{"formula": "monoclinic HfO2", "sg": "P21/c", "case": "Al on Hf's site next to interstitial Cu, charge +3, spin 1/2, about C1 symmetry, nucleus: Hf with 7 O at 2.01 to 2.31 Å, 2.14 Å from the atom with the most spin", "xc": "PBEsol on HSE06 geometries", "net spin within the atom's Voronoi cell [electrons]": -0.009}
{"formula": "4H-SiC", "case": "O on the C site neighboring Sc on the Si site, 4H polytype, charge 0, spin 1/2, on the hexagonal site of C and the quasi-cubic site of Si, about C1 symmetry, nucleus: C with 4 Si at 1.86 to 1.89 Å, 1.86 Å from the atom with the most spin, the lower in isotropic coupling's size of 2 such", "xc": "r²SCAN on HSE06 geometries", "net spin within the atom's Voronoi cell [electrons]": 0.056}